Simulation summary

With r²SCAN, we obtain for CsIClF (#8) a volumetric mass density of 3.88 g/cm³ and a cohesive energy of 2.67 eV per atom.
Calculations on ZrRhBi (F-43m) with r²SCAN yield a volumetric mass density of 10.18 g/cm³, an energy above the convex hull of competing phases of -235 meV/atom and a cohesive energy of 5.31 eV per atom.
With r²SCAN, we obtain for La$_{4}$Th (#139) a volumetric mass density of 7.27 g/cm³ and a cohesive energy of 4.32 eV per atom.
With r²SCAN, we obtain for Mg$_{3}$GaN$_{3}$ (#160) a volumetric mass density of 3.62 g/cm³, an energy above the convex hull of competing phases of 49 meV/atom and a cohesive energy of 3.99 eV per atom.
With PBE, we obtain for Li3AuN4 (P4/mmm) a volumetric mass density of 5.09 g/cm³, an energy above the convex hull of competing phases of 45 meV/atom, a cohesive energy of 3.84 eV per atom and a D(E$_{F}$) of 0.34 per eV per atom.
With r²SCAN, we obtain for Li2Ag (P6/mmm) a volumetric mass density of 4.18 g/cm³, a cohesive energy of 2.14 eV per atom and a D(E$_{F}$) of 0.324 per eV per atom.
Calculations on AgCd2InS4 (Pmn21) with r²SCAN yield a volumetric mass density of 4.77 g/cm³, an energy above the convex hull of competing phases of 1 meV/atom and a cohesive energy of 3.10 eV per atom.
With r²SCAN, we obtain for Ti$_{3}$Fe$_{3}$CoAl (#25) a volumetric mass density of 6.66 g/cm³, an energy above the convex hull of competing phases of 33 meV/atom, a cohesive energy of 4.87 eV per atom and a D(E$_{F}$) of 0.15 per eV per atom.
Calculations on BaRu$_{2}$P$_{2}$ (#139) with optB86b-vdW yield a volumetric mass density of 6.80 g/cm³, an energy above the convex hull of competing phases of -215 meV/atom and a D(E$_{F}$) of 0.33 per eV per atom.
With r²SCAN, we obtain for LiB$_{6}$C (#38) a volumetric mass density of 2.34 g/cm³ and a cohesive energy of 6.07 eV per atom.
With r²SCAN, we obtain for FePSe (#14) a volumetric mass density of 6.31 g/cm³ and a cohesive energy of 3.91 eV per atom. In experiments on it, the density is 6.2 g/cm³ (arsenopyrite type, 298 K, X-ray density).
With r²SCAN, we obtain for ScNbNi$_{6}$ (#25) a volumetric mass density of 8.29 g/cm³, an energy above the convex hull of competing phases of 31 meV/atom, a cohesive energy of 5.11 eV per atom and a D(E$_{F}$) of 0.47 per eV per atom.